Simulation summary

- tetragonal perovskite CsAgF₃, +2.25% [110] uniaxial strain, lateral dimensions fixed: PBE mean distance to the closest neighbouring atom 2.321 Å, d_min(Ag–first shell) 2.078 Å, longest Ag–neighbour distance in the first coordination sphere 2.223 Å
- Sc₂InGaO₆ (No. 146), +3% [11̄00] uniaxial strain, lateral dimensions fixed: r2SCAN mean distance to the closest neighbouring atom 2.039 Å, d_min(Ga–first shell) 1.964 Å, longest Ga–neighbour distance in the first coordination sphere 2.138 Å